Simulation summary

According to DFT-PBE, V_{In}× (next to 2 As and 2 P) in As4In6PSb [Pm] (24-site supercell, all Δμ = 0 relative to the elemental phases) (remark: doubtful) has a ΔEf of 3.36 eV.

At the PET-OMat-S (machine-learned potential) level, a neutral Zn-on-Sb antisite (site 2 of 3) in La2NiZnSb4 [P-4m2] (32-atom cell, from the pure elements) shows a ΔEf of 0.79 eV.

At the PW91 level, Na_{In}× in InNaSe2 [R-3m] (28-site supercell, all Δμ = 0 relative to the elemental phases) (remark: doubtful: it includes the strain energy of another functional's geometry) shows a ΔEf of 1.25 eV.

At the PET-OMat-S (machine-learned potential) level, V_{Ge}× (site 2 of 4) in Ge7Si3 [Imm2] (Si-rich limit, 30-atom supercell) shows a ΔEf of 2.54 eV.